DFT results

When a neutral Mo atom interacting with a neutral Pd atom in vacuum (ΔE = E_pair − ΣE_atom, lowest electronic state identified) is calculated with scalar-relativistic MP2 (remark: not checked against measurements), the interaction energy at a separation of 1 Å is 193.5 eV, the interaction energy at a separation of 1.1 Å is 118.5 eV, the interaction energy at a separation of 1.2 Å is 72.83 eV, the interaction energy at a separation of 1.3 Å is 44.29 eV, the interaction energy at a separation of 1.4 Å is 26.49 eV and the interaction energy at a separation of 1.5 Å is 15.43 eV. When an isolated pair of neutral P and Sr atoms (lowest electronic state found, relative to the separate atoms) is calculated with scalar-relativistic Hartree-Fock (remark: not checked against measurements), the interaction energy at a separation of 1.1 Å is 83.96 eV, the interaction energy at a separation of 1.2 Å is 56.22 eV, the interaction energy at a separation of 1.3 Å is 37.96 eV, the interaction energy at a separation of 1.4 Å is 26.04 eV, the interaction energy at a separation of 1.5 Å is 18.23 eV and the interaction energy at a separation of 1.6 Å is 13.05 eV. We ran scalar-relativistic ωB97M-V on a neutral Sc atom interacting with a neutral Xe atom in vacuum (ΔE = E_pair − ΣE_atom, lowest electronic state identified) (remark: not checked against measurements) and found that its interaction energy at a separation of 1.2 Å is 92.10 eV, its interaction energy at a separation of 1.3 Å is 65.57 eV, its interaction energy at a separation of 1.4 Å is 47.11 eV, its interaction energy at a separation of 1.5 Å is 33.55 eV, its interaction energy at a separation of 1.6 Å is 24.01 eV and its interaction energy at a separation of 1.8 Å is 12.41 eV. When a neutral P atom interacting with a neutral Cd atom in vacuum (ΔE = E_pair − ΣE_atom, lowest electronic state identified) is calculated with scalar-relativistic LDA (remark: not checked against measurements), the interaction energy at a separation of 1.2 Å is 43.92 eV, the interaction energy at a separation of 1.3 Å is 28.68 eV, the interaction energy at a separation of 1.4 Å is 18.67 eV, the interaction energy at a separation of 1.5 Å is 11.96 eV, the interaction energy at a separation of 1.6 Å is 7.422 eV and the interaction energy at a separation of 1.8 Å is 2.342 eV. We ran scalar-relativistic MP2 on a neutral Mo atom interacting with a neutral I atom in vacuum (ΔE = E_pair − ΣE_atom, lowest electronic state identified) (remark: not checked against measurements) and found that its interaction energy at a separation of 0.35 Å is 8585.8 eV, its interaction energy at a separation of 0.4 Å is 5908.3 eV, its interaction energy at a separation of 0.45 Å is 4255.8 eV, its interaction energy at a separation of 0.5 Å is 3168.8 eV, its interaction energy at a separation of 0.6 Å is 1822.8 eV and its interaction energy at a separation of 0.7 Å is 1055.8 eV. When a neutral N atom interacting with a neutral Au atom in vacuum (ΔE = E_pair − ΣE_atom, lowest electronic state identified) is calculated with scalar-relativistic MP2 (remark: not checked against measurements), the interaction energy at a separation of 1.1 Å is 30.49 eV, the interaction energy at a separation of 1.2 Å is 16.89 eV, the interaction energy at a separation of 1.3 Å is 8.616 eV, the interaction energy at a separation of 1.4 Å is 3.727 eV, the interaction energy at a separation of 1.5 Å is 0.981 eV and the interaction energy at a separation of 1.6 Å is -0.452 eV. We ran scalar-relativistic CCSD(T) on a neutral He atom interacting with a neutral Br atom in vacuum (ΔE = E_pair − ΣE_atom, lowest electronic state identified) (remark: not checked against measurements) and found that its interaction energy at a separation of 0.7 Å is 62.23 eV, its interaction energy at a separation of 0.8 Å is 38.58 eV, its interaction energy at a separation of 0.9 Å is 25.20 eV, its interaction energy at a separation of 1 Å is 17.33 eV, its interaction energy at a separation of 1.1 Å is 12.10 eV and its interaction energy at a separation of 1.2 Å is 8.560 eV. When a neutral V atom interacting with a neutral Ag atom in vacuum (ΔE = E_pair − ΣE_atom, lowest electronic state identified) is calculated with scalar-relativistic Hartree-Fock (remark: not checked against measurements), the interaction energy at a separation of 0.25 Å is 11041.3 eV, the interaction energy at a separation of 0.3 Å is 7177.5 eV, the interaction energy at a separation of 0.35 Å is 4824.5 eV, the interaction energy at a separation of 0.4 Å is 3373.0 eV, the interaction energy at a separation of 0.45 Å is 2428.3 eV and the interaction energy at a separation of 0.5 Å is 1796.8 eV.